{"compound": "Fe₆W₅Ti₂", "space_group": "R3̄m", "method": "DFT (r2SCAN)", "crystallographic density Dx [g/cc]": 12.54, "formation energy ΔEcp relative to the most competing phases [meV/atom]": 134, "cohesion energy [eV atom⁻¹]": 5.91, "total DOS at the Fermi energy [per eV per atom]": 0.83}
{"compound": "Os₃MnLi", "space_group": "C2/m", "method": "DFT (r2SCAN)", "magnetic moment per atom [μB per atom]": 0.00}
{"compound": "CrPtYO₅", "space_group": "I4/mmm", "method": "r2SCAN+U", "largest local moment [μ_B]": 0.84, "magnetization [T]": 0.00, "lowest energy among non-FM spin configurations, referenced to FM [meV per magnetic atom]": -3}
{"compound": "Mo₄AlN₅", "space_group": "Cmcm", "method": "DFT (r2SCAN)", "magnetic moment per atom [μB per atom]": 0.00}
{"compound": "ilmenite-type MgSnO3", "space_group": "R-3", "method": "DFT (r2SCAN)", "modulus of rigidity (G) [GPa]": 85, "Young's modulus (Y) [GPa]": 216}
{"compound": "BiTa₇P", "space_group": "Pmmn", "method": "r2SCAN+rVV10", "E_form [eV atom⁻¹]": -0.19}
{"compound": "CaZnHf2N4", "space_group": "P3m1", "method": "DFT (r2SCAN)", "E_form [eV atom⁻¹]": -1.49}
{"compound": "CuFe₂Hf₅", "space_group": "Cmcm", "method": "DFT (r2SCAN)", "volume per atom [Å³ per atom]": 17.9}
{"compound": "NaCr3Se5", "space_group": "Cmcm", "method": "DFT (r2SCAN)", "current spin polarization along the optimal direction [%]": 0.00, "maximum altermagnetic spin splitting [eV]": 0.00, "average AM spin splitting [eV]": 0.000, "altermagnetic (AM) stabilisation energy ΔE = min(E_non-AM) − min(EAM) [meV per magnetic atom]": -30.5}
{"compound": "Ni₄Sr₉Na₂O₁₈", "space_group": "P321", "method": "DFT (r2SCAN)", "E_form [eV atom⁻¹]": -2.21}
{"compound": "In₃C", "space_group": "P3̄m1", "method": "DFT (r2SCAN)", "E_form [eV atom⁻¹]": 0.38}
{"compound": "Mo₂₀O₄₉", "space_group": "P1", "method": "r2SCAN+U", "magnetic moment per atom [μB per atom]": 0.03}